CrFe₄Rh in F4̄3m by PBEsol (remark: doubtful) => cell length a 6.509 Å